Computed values

Q: What does r²SCAN, of the electrons alone, at long wavelengths give for Be1 F6 Ti1 (space group Fm$\bar{3}$m)?
A: The refractive index is 1.570 and the birefringence is 0.000.

Task: estimate the r²SCAN, of the electrons alone, at long wavelengths result for K1 N6 Na1 (space group P4/nbm).
Answer: refractive index 1.608 and birefringence 0.253